Simulation summary

Q: What does GLLB-SC give for Sr2ZrTiO6 (space group Fm-3m) (remark: doubtful)?
A: The harmonic mean of the directional hole effective masses is 2.387 m0.

Q: What does PBEsol give for LiBiO3 (space group R3c)?
A: The harmonic mean of the directional hole effective masses is 1.972 m0, the Hill shear modulus is 66.57 GPa, the Young's modulus E in the Hill approximation is 162.5 GPa, the elastic stiffness constant C11 is 177.7 GPa and the elastic stiffness constant C12 is 47.35 GPa.

Q: What does AM05 give for cubic STO?
A: The harmonic mean of the directional hole effective masses is 1.134 m0.

Task: estimate the r2SCAN result for Sc4GaN5 (space group I4/mmm).
Answer: harmonic mean of the directional hole effective masses 0.365 m0

Task: estimate the WC result for a 2D sheet of SrBiS2F.
Answer: harmonic mean of the directional hole effective masses 0.101 m0

Task: estimate the TPSS result for Y2GaN3 (space group Cm).
Answer: harmonic mean of the directional hole effective masses 0.431 m0

Task: estimate the PBEsol result for calcite-type cadmium carbonate ((10-10) plane strained biaxially by -0.75%) (remark: doubtful).
Answer: harmonic mean of the directional hole effective masses 1.657 m0

Task: estimate the PBE result for ScCuTi2O6 (space group I-42m) (remark: doubtful).
Answer: harmonic mean of the directional hole effective masses 4.439 m0

Q: What does PBE give for In4Ga3AlN8 (space group Pm)?
A: The harmonic mean of the directional hole effective masses is 0.202 m0.

Q: What does rev-vdW-DF2 give for Ge4SSe3 (space group Pm) ((001) plane strained biaxially by -1%) (remark: doubtful: the k-points may have missed a band edge, or a crossing of bands)?
A: The harmonic mean of the directional hole effective masses is 0.604 m0.

Q: What does rev-vdW-DF2 give for AlB5N3P3 (space group P-6m2)?
A: The harmonic mean of the directional hole effective masses is 0.203 m0.

Task: estimate the revPBE+D3(BJ) result for Ga2SeS (space group P-6m2).
Answer: harmonic mean of the directional hole effective masses 0.314 m0